{"formula": "low-density a-InGaZnO4 (ρ = 4.75 g/cm³)", "case": "Ga atom (with a share of the trapped electrons; neighbours O at 1.84, 1.87 and 1.90 Å; nearest metal In at 2.61 Å; 1.88 Å from the defect) at an O vacancy (charge 0; the missing O was bonded to 2 In and 1 Ga; nearest metals In at 1.5 Å, Ga at 1.9 Å, Zn at 3.0 Å, In at 3.1 Å and Ga at 3.4 Å)", "xc": "HSE06 ΔSCF on r²SCAN geometries", "remark": "not checked against measurements; a learned potential made the glass; includes a lasting rearrangement of the glass", "core-level Ga 2p binding-energy shift (relative to its element's mean in the defect-free film) [eV]": -0.55}